compound  symmetry  theory  formation energy referenced to the P3m1 phases of InAl$_{2}$As$_{2}$P and InGa$_{2}$As$_{2}$P [meV atom⁻¹]
In2AlGa3As4P2  Cm  GFN1-xTB (tight binding)  -21.68